[r2SCAN] Ge [Fd-3m], ordered alloy with Be on 1 of 16 Ge sites, neutral Ge15Be cell of symmetry F-43m, in shear on (111) along [11-2], other stresses relaxed: separation of the germanium–beryllium neighbours most extended by the load when sheared to 17.5% strain = 2.303 Å, separation of the germanium–beryllium neighbours most extended by the load when sheared to 21% strain = 2.321 Å, separation of the germanium–beryllium neighbours most extended by the load when sheared to 24.5% strain = 2.342 Å, separation of the germanium–beryllium neighbours most extended by the load when sheared to 28% strain = 2.366 Å, separation of the germanium–beryllium neighbours most extended by the load when sheared to 31.5% strain = 2.387 Å, separation of the germanium–beryllium neighbours most extended by the load when sheared to 35% strain = 2.409 Å